C₁₁H₁₂FIN₄O₃ (P1) (at 1 GPa) was studied in r²SCAN+rVV10, where its m_h* (harmonic average over directions) equals 2.063 m_e. Within DFT-LDA, Sc₂GaF₉ (P3̄m1) (-1.2% uniaxial strain along [0001]) (remark: doubtful) is found to have a m_h* (harmonic average over directions) of 3.013 m_e. Within HSE06 hybrid DFT, Ba₂AgSbO₆ (I4/m) (+1.2% uniaxial strain along [001]) (remark: doubtful: two programs disagree under PBEsol) is found to have a m_h* (harmonic average over directions) of 2.534 m_e. PbZn₂O₃ (Immm) (at 10 GPa) was studied in r²SCAN+D3(BJ), where its m_h* (harmonic average over directions) equals 0.772 m_e.